At the r2SCAN level, monoclinic Ba3Ca2N6Si2 (C2/c, No. 15) shows a density of 4.69 g/cm³, a ΔE vs. competing phases of -35 meV per atom and a cohesive energy of 4.95 eV/atom.
According to BEEF-vdW, cubic Al3Fe2Si (Fd-3m, No. 227) has a formation enthalpy of -0.36 eV/atom.
According to AFQMC on cohesion (against r²SCAN), rhombohedral BaCd2O8P2 (R-3, No. 148) has a change in cohesive energy on going from DFT to auxiliary-field QMC of -0.04 eV/atom.
At the r2SCAN level, orthorhombic RuY2 (Pnma, No. 62) shows a magnetization M of 0.00 μB/atom.
At the r²SCAN+rVV10 level, orthorhombic BiMg2N (Imma, No. 74) shows a B0 of 76 GPa.
At the r²SCAN+rVV10 level, diamond (C) shows a magnetization M of 0.00 μB/atom.
At the r2SCAN level, Y3Ni4As4 (Immm) shows a density of 7.34 g/cm³, a ΔE vs. competing phases of 97 meV per atom, a cohesive energy of 4.84 eV/atom and a Fermi-level density of states of 0.35 per eV per atom.
According to r2SCAN, fluorite-type H2Sc (Fm-3m, No. 225) has a B0 of 101 GPa. In experiments on H2Sc (Fm-3m), the bulk modulus is 114 GPa.